Calculated properties

Ca3Al2Se6 (space group R3) by optPBE-vdW (remark: doubtful) -> hole effective mass m_h* harmonically averaged over directions 2.278 m_0
Tl2TeSeO6F2 (space group Pm) by r²SCAN+D3(BJ) -> hole effective mass m_h* harmonically averaged over directions 1.333 m_0, highest zone-center phonon frequency of the computed cell 819.1 cm-1
RbVOBr3Cl (space group P1) by r2SCAN meta-GGA (remark: doubtful) -> hole effective mass m_h* harmonically averaged over directions 2.453 m_0
ScAuS2 (space group R-3m) by DFT (PBEsol) -> hole effective mass m_h* harmonically averaged over directions 0.386 m_0, polycrystalline shear modulus in the Voigt-Reuss-Hill approximation 17.29 GPa, Hill-averaged Young's modulus 47.93 GPa, C11 78.23 GPa, C12 35.17 GPa
GaAlBAs3 (space group Imm2) by DFT-LDA -> hole effective mass m_h* harmonically averaged over directions 0.183 m_0, polycrystalline shear modulus in the Voigt-Reuss-Hill approximation 56.15 GPa, Hill-averaged Young's modulus 139.3 GPa, ν_VRH 0.240, theoretical Vickers hardness (H_v, empirical model) 8.478 GPa
PbVAsO6 (space group P312) by r²SCAN+SOC -> hole effective mass m_h* harmonically averaged over directions 0.594 m_0
CsYS2O8 (space group P-3m1) by DFT (PBEsol) (remark: doubtful) -> hole effective mass m_h* harmonically averaged over directions 3.922 m_0
K4CdAs2 (space group R-3m), at 4 GPa by DFT (PBEsol) (remark: doubtful) -> hole effective mass m_h* harmonically averaged over directions 1.950 m_0
ScGeTe3 (space group P-31m) by SCAN+rVV10 -> hole effective mass m_h* harmonically averaged over directions 0.263 m_0
BaSrZnTeO6 (space group Cm) by r²SCAN+D4 (remark: doubtful) -> hole effective mass m_h* harmonically averaged over directions 1.301 m_0
BaSr2CaSe3S (space group Pm) by SG4 -> hole effective mass m_h* harmonically averaged over directions 0.435 m_0
BaSe2 (space group I4/mmm) by r²SCAN+D3(BJ) -> hole effective mass m_h* harmonically averaged over directions 0.750 m_0
K2CuBi (space group Cmcm) by TASK -> hole effective mass m_h* harmonically averaged over directions 1.727 m_0
Ca3AlAsO3 (space group P63/mmc) by r2SCAN meta-GGA -> hole effective mass m_h* harmonically averaged over directions 0.603 m_0
Ag2PbBr4 (space group C2/m) by r2SCAN meta-GGA (remark: doubtful: it relaxed to a cell whose proportions differ from the given one's by over 8%) -> hole effective mass m_h* harmonically averaged over directions 1.462 m_0, polycrystalline shear modulus in the Voigt-Reuss-Hill approximation 5.63 GPa, Hill-averaged Young's modulus 15.60 GPa, ν_VRH 0.385, polycrystalline longitudinal elastic wave velocity v_l 2.326 km s⁻¹
Mg3HgS4 (space group P-43m) by r2SCAN meta-GGA -> hole effective mass m_h* harmonically averaged over directions 0.584 m_0
AuGeAs (space group R3m) by MS2 -> hole effective mass m_h* harmonically averaged over directions 0.227 m_0
NaLiBeS2 (space group Ima2) by DFT (PBEsol) (remark: doubtful) -> hole effective mass m_h* harmonically averaged over directions 1.066 m_0
Sn4Si3GeSe12 (space group P1) by rVV10 -> hole effective mass m_h* harmonically averaged over directions 0.974 m_0, polycrystalline shear modulus in the Voigt-Reuss-Hill approximation 14.13 GPa, Hill-averaged Young's modulus 35.46 GPa, highest zone-center phonon frequency of the computed cell 434.0 cm-1, SnGeSe3–SnSiSe3 mixing energy (P21/c endmembers as reference) 0.468 meV per atom, ν_VRH 0.255
SrAlGaGe2O8 (space group P3) by DFT (PBEsol) (remark: doubtful) -> hole effective mass m_h* harmonically averaged over directions 5.605 m_0
MgGa2GeN4 (space group I-42m) by BEEF-vdW -> hole effective mass m_h* harmonically averaged over directions 0.499 m_0, polycrystalline shear modulus in the Voigt-Reuss-Hill approximation 93.02 GPa, Hill-averaged Young's modulus 232.8 GPa, C11 235.8 GPa, C12 112.3 GPa
CdPbBr6 (space group R-3) by r2SCAN meta-GGA -> hole effective mass m_h* harmonically averaged over directions 0.624 m_0
AgCuAl2S2Te2 (space group C2) by DFT (PBEsol) (remark: doubtful) -> hole effective mass m_h* harmonically averaged over directions 0.640 m_0
InAl3P2Sb2 (space group C2) by DFT-LDA -> hole effective mass m_h* harmonically averaged over directions 0.236 m_0
HgMg3TeSe3 (space group Amm2) by TM -> hole effective mass m_h* harmonically averaged over directions 0.297 m_0, HgMg3Te4–HgMg3Se4 mixing energy (Amm2 endmembers as reference) -2.249 meV per atom
HgHfCl6 (space group R-3) by r²SCAN+D3(BJ)-ATM -> hole effective mass m_h* harmonically averaged over directions 2.098 m_0
Ba3SnS4 (space group Pmm2) by DFT (PBEsol) -> hole effective mass m_h* harmonically averaged over directions 0.468 m_0, polycrystalline shear modulus in the Voigt-Reuss-Hill approximation 19.33 GPa, Hill-averaged Young's modulus 50.28 GPa, ν_VRH 0.300, polycrystalline longitudinal elastic wave velocity v_l 3.861 km s⁻¹
MgLaNS (space group P4/mmm) by r2SCAN meta-GGA (remark: doubtful) -> hole effective mass m_h* harmonically averaged over directions 0.579 m_0
Ba4Zn2AsP3 (space group Cm) by DFT (PBEsol) -> hole effective mass m_h* harmonically averaged over directions 0.468 m_0, polycrystalline shear modulus in the Voigt-Reuss-Hill approximation 21.55 GPa, Hill-averaged Young's modulus 55.67 GPa, highest zone-center phonon frequency of the computed cell 271.4 cm-1, Ba2ZnAs2–Ba2ZnP2 mixing energy (Ibam endmembers as reference) 1.760 meV per atom, ν_VRH 0.291
Na3BiSe4 (space group I-42m) by DFT (PBEsol) -> hole effective mass m_h* harmonically averaged over directions 1.370 m_0, C11 25.37 GPa, C12 18.69 GPa, C13 17.43 GPa, C33 14.03 GPa
Rb2PdF3Br (space group Amm2) by HSE06 hybrid DFT (remark: doubtful) -> hole effective mass m_h* harmonically averaged over directions 1.895 m_0
PbZnSSe (space group P63mc) by DFT-LDA (remark: doubtful) -> hole effective mass m_h* harmonically averaged over directions 0.541 m_0